crystal & case & method & remark & ¹¹⁵In NQCC (C_Q) [MHz] \\
\hline
amorphous InGaZnO4 (cooled at 270 K/ps) & In atom (bonded to 4 O at 2.05 to 2.09 Å), defect-free, quenched sample 2 & r2SCAN with semicore states & such values missed their lab check, which had only other elements; a learned potential made the glass & 306 \\